1. CaRh3GaGe [P-6m2], Cu substituting for Ga, 1 in 6: DFT (r2SCAN) energy of substitution 1.81 eV
2. beta-ZrSi [Cmcm, orthorhombic], Bi substituting for Si (BiSi), sublattice concentration 1/12: r2SCAN+rVV10 energy of substitution 3.00 eV